Formula & Symmetry & Case & Theory & Remark & Result \\
\hline
monoclinic IGZO & P2/m, no. 10 & complex formed by a vacant indium site and a nitrogen atom occupying an oxygen lattice site, with its cations ordered, in its lowest form at each charge & DD-r2SCAN & depends on the cell's size; not checked against measurements & relaxation volume for q = +2, E_F at the VBM 13.4 Å^3; defect relaxation volume in charge state +2 at E_F = E_CBM 20.7 Å^3; rate of change of the formation energy with equibiaxial tensile strain in (001), charge +2, Fermi level at the top of the valence band 222 meV/%; strain sensitivity of the charged-state formation energy at the VBM, q = +2, uniaxial tensile stress along [100], signed per unit tensile strain -14 meV/% \\
cubic silver & Fm-3m, no. 225 & cobalt–vacancy pair, in the lowest form on its migration path & DFT-PBEsol & a rival form or path lies close; this method missed its lab check & trace of the relaxation volume tensor -10.7 Å^3 \\
cubic cobalt monosilicide & P2_13, no. 198 & nitrogen atom occupying a silicon lattice site & DFT-r2SCAN & - & ΔV_rel, 216-site supercell 1.1 Å^3; minimum interatomic distance between the defect atom and Co 1.84 Å; distance of the N defect atom from the centre of its site 0.59 Å; net atomic charge of the N defect atom from Bader analysis -0.91 e \\
zinc-blende boron nitride & - & fluorine interstitial defect, in the lowest form on its migration path & DFT-HSE06 & depends on the cell's size; not checked against measurements & relaxation volume for q = -1, E_F at the VBM 11.6 Å^3; defect relaxation volume in charge state -1 at E_F = E_CBM 11.1 Å^3 \\
bixbyite indium oxide & - & complex formed by the oxygen self-interstitial and the oxygen self-interstitial, in its lowest form at each charge & DD-r2SCAN & not checked against measurements & relaxation volume for q = +1, E_F at the VBM 17.2 Å^3; defect relaxation volume in charge state +1 at E_F = E_CBM 22.9 Å^3 \\
wurtzite zinc oxide & - & complex formed by a lithium atom occupying a zinc lattice site and a fluorine atom occupying an oxygen lattice site, in its lowest form at each charge & DD-r2SCAN & not checked against measurements & relaxation volume of the defect with charge 0 0.1 Å^3; strain derivative of the formation energy in charge state 0 under tensile biaxial strain in the (001) plane -11 meV/%; minimum ∂E_form/∂ε over orientations, uniaxial tension along [100] with lateral relaxation, charge state 0 -5 meV/%; strain sensitivity of the defect formation energy under [100] uniaxial tensile stress, signed maximum over orientations (q = 0) 2 meV/% \\
diamond cubic silicon & Fd-3m, no. 227 & complex formed by a fluorine interstitial defect and sulfur on a lattice site, in its lowest form at each charge & DFT-HSE06 & - & relaxation volume for q = +1, E_F at the VBM 11.3 Å^3; defect relaxation volume in charge state +1 at E_F = E_CBM 8.5 Å^3; rate of change of the formation energy with equibiaxial tensile strain in (001), charge +1, Fermi level at the top of the valence band -87 meV/%; strain sensitivity of the defect formation energy under [110] uniaxial tensile stress, signed minimum over orientations (q = +1, Fermi level at VBM) -112 meV/%; formation energy change per unit tensile strain under [110] uniaxial stress, highest value over orientations, q = +1, E_F at the valence band maximum 31 meV/% \\
B2 ruthenium aluminide & - & zinc atom occupying a ruthenium lattice site & DFT-r2SCAN & not checked against measurements & trace of the relaxation volume tensor 1.7 Å^3; strain derivative of the formation energy under tensile biaxial strain in the (001) plane -25 meV/%; formation energy change per unit tensile strain under [100] uniaxial stress -9 meV/% \\
beta-silicon nitride & - & antimony atom occupying a nitrogen lattice site, in its lowest form at each charge & DFT-HSE06 & not checked against measurements & relaxation volume of the defect with charge 0 15.5 Å^3; strain derivative of the formation energy in charge state 0 under tensile biaxial strain in the (001) plane -372 meV/%; minimum ∂E_form/∂ε over orientations, uniaxial tension along [100] with lateral relaxation, charge state 0 -288 meV/%; strain sensitivity of the defect formation energy under [100] uniaxial tensile stress, signed maximum over orientations (q = 0) 103 meV/% \\
monoclinic HfO2 & P21/c & interstitial Mn, in the lowest form on its migration path & DFT-PBEsol & not checked against measurements & relaxation volume for q = +2, E_F at the VBM 6.0 Å^3; defect relaxation volume in charge state +2 at E_F = E_CBM 9.0 Å^3 \\
hexagonal lanthanum oxide & P-3m1, no. 164 & silicon atom occupying a lanthanum lattice site, in its lowest form at each charge & DD-r2SCAN & not checked against measurements & relaxation volume for q = +1, E_F at the VBM -2.3 Å^3; defect relaxation volume in charge state +1 at E_F = E_CBM -1.9 Å^3; rate of change of the formation energy with equibiaxial tensile strain in (001), charge +1, Fermi level at the top of the valence band 283 meV/%; strain sensitivity of the charged-state formation energy at the VBM, q = +1, uniaxial tensile stress along [100], signed per unit tensile strain 55 meV/% \\
cubic scandium trialuminide & Pm-3m, no. 221 & Ta replacing Sc at the coherent twin interface with (111) twin plane, a mirror twin & r2SCAN (VASP) & - & relaxation volume at a bulk-like site far from the fault plane -7.8 Å^3 \\